First-principles data

MgZnSSe(11-20) slab (space group R3m), t_film = 8.0 Å by PBE+D3(BJ) (remark: doubtful: it includes the strain energy of another functional's geometry) => surface energy 0.67 J/m2
C3Si3N8 (space group Pm) by r²SCAN => atomic volume 8.3 Å³/atom
Li-Rh-Ga compound Li2RhGa (space group F-43m), neutral lithium monovacancy (V(Li)) (next to 4 Ga and 4 Li), 32-atom supercell, referenced to the pure elements by GGA-PBEsol => E_form 1.15 eV
K5Cl4I (space group C2/m), neutral chlorine monovacancy (V(Cl)) (site 2 of 2), calculated in a cell of 30 atoms by LDA (remark: doubtful: the moment doesn't fit the electron count, so bands are partly filled on this k-mesh) => net magnetic moment of the simulation cell (spin only) 0.778 Bohr magnetons, highest spin magnetic moment among all atomic sites 0.104 Bohr magnetons
In2GaAs3 (indium gallium arsenide) (space group I-4m2), phosphorus on the arsenic site (P(As)) (next to 2 Ga and 2 In), on 1 of 15 sublattice sites by GGA-PBEsol => substitution energy -0.02 eV
PbSnSe2 (space group P4/nmm) by GGA-PBEsol => atomic volume 28.0 Å³/atom
Ca2Pd2Ge (calcium palladium germanide) (space group Fdd2) by GGA-PBEsol => unit-cell parameter a 9.842 Å, b 15.39 Å, lattice constant c 5.540 Å, theoretical density 5.790 g cm⁻³, average distance from each atom to its closest neighbor 2.696 Å, min. internuclear distance 2.483 Å
SnSi2CGe2 (space group Imm2), (010) surface, 7.7 Å film by GGA-PBEsol => surface energy 1.04 J/m2
HfZrN2 (hafnium zirconium nitride) (space group P-3m1), bismuth on the zirconium site (Bi(Zr)), on 1 of 8 sublattice sites by LDA => unit-cell parameter a 3.142 Å, lattice constant c 10.87 Å, average distance from the dopant site to its 6 nearest neighbors 2.419 Å, relative change in volume per atom 2.180 %
C54 TiSi2(001) slab (space group Fddd), t_film = 8.5 Å by r²SCAN => work function φ 3.63 eV; vs expt.: TiSi2 (Fddd): work function = 3.95 eV
InSe (indium selenide), 2D sheet by LDA => conduction band minimum below the vacuum level 4.81 eV
SiSn (space group Amm2), (010) surface, 16.9 Å film, hydrogen-capped by HSE06@PBE => conduction band minimum below the vacuum level 3.46 eV
HfZrO4 (hafnium zirconium oxide) (space group P-4m2), neutral oxygen monovacancy (V(O)) (next to 2 Zr), 24-atom supercell, referenced to the pure elements by GGA-PBEsol => E_form 6.06 eV
CdSiNSb(11-20) slab (space group P3m1), t_film = 3.9 Å by GGA-PBEsol (remark: doubtful: it includes the strain energy of another functional's geometry) => surface energy 0.39 J/m2
MoTe2 (molybdenum telluride) (space group P21/m), 2D sheet, 2 monolayers by LDA => cleavage energy E_cl 0.33 J/m2
cotunnite-type SnCl2 (space group Pnma), Ga substituting for Sn, 1 in 8 by HSE06@PBE => calculated largest spacing between adjacent energy levels near the Fermi level 1.548 eV, calculated occupied-unoccupied gap 1.248 eV, net magnetic moment of the simulation cell (spin only) 1 Bohr magnetons, highest spin magnetic moment among all atomic sites 0.319 Bohr magnetons; vs expt.: undoped SnCl2 (Pnma): band gap = 3.9 eV
Si4GeC3 (space group P-43m) by LDA => atomic volume 12.3 Å³/atom
Au-Ag compound AuAg3 (space group P63/mmc) by PET-MAD-S 1.6 (machine-learned potential) => enthalpy of formation -0.04 eV/atom
Ta5NbN6 (space group P-62m) by MACE-MPA-0 (machine-learned potential) => enthalpy of formation -1.03 eV/atom
Li2AlInSe4 (lithium aluminum indium selenide) (space group I-4) by PET-OMAD-S (machine-learned potential) => S-wave velocity of the polycrystalline material 1.922 km/s, Debye temperature derived from elastic moduli 221.1 K
hcp In(0001) slab, t_film = 15.8 Å by r²SCAN => surface energy 0.36 J/m2; vs expt.: In (I4/mmm): mean surface energy = 0.63 J/m² (generally measured just below melting point)
GaP (gallium phosphide), (110) surface slab, slab thickness of about 8 Å by vdW-DF-C09 => conduction band minimum below the vacuum level 4.19 eV
LiCuIn2Se4 (lithium copper indium selenide) (space group I-4), neutral selenium monovacancy (V(Se)), 32-atom supercell, referenced to the pure elements by r2SCAN+D3(BJ)-ATM (remark: doubtful: it includes the strain energy of another functional's geometry) => E_form 2.49 eV
SrGa2 (space group P6/mmm), neutral Sr vacancy, 24-atom cell, Ga-rich by BLYP (remark: doubtful: it includes the strain energy of another functional's geometry) => E_form 0.86 eV